DFT results

amorphous Ru<sub>50</sub>Zr<sub>50</sub> with one Ru atom replaced by Ir (mean of the per-site values) was studied in r2SCAN meta-GGA (remark: a learned potential made the glass), where its Bader charge of Ir equals -1.87 e, its atomic volume of Ir from Bader analysis equals 24.1 Å^3, its magnetic moment of the iridium atom, m(Ir) equals 0.0 Bohr magnetons and its distance from Ir to its nearest neighbor equals 2.66 angstrom.

A surface Ir atom (bonded to 9 Ir, and to C of the adsorbate; 0.1 Å above the adsorbate-free surface's top heavy atom; one of 2 alike) beside reacted GaMe3 (split into CH3Ga (on Ir) and 2 × CH3 (on Ir)) on clean (111) surface of iridium (0.98 nm⁻² coverage) was studied in r²SCAN on r²SCAN+rVV10 geometries (remark: other products may be lower), where its ground-state Bader charge of Ir equals 0.08 e and its net Bader charge of the core-ionized iridium atom, core-hole charge included equals -0.10 e.

Ir single atom + V_S(top) in free-standing 1H-TaS<sub>2</sub> monolayer (where the adatom comes to rest after approaching the upper face) was studied in rev-vdW-DF2, where its Bader charge of Ir equals -0.73 e, its atomic moment of iridium by Hirshfeld analysis equals 0.00 Bohr magnetons, its net spin magnetization equals 0 Bohr magnetons and its closest Ir–Ta distance equals 2.48 angstrom.

Within r²SCAN+rVV10, one Ir atom on free-standing monolayer 1H-WS2 with one S vacancy in the upper face (where it lands from above) is found to have a Bader charge of Ir of -0.39 e, an atomic moment of iridium by Hirshfeld analysis of 0.74 Bohr magnetons, a net spin magnetization of 1 Bohr magnetons and a closest Ir–W distance of 2.51 angstrom.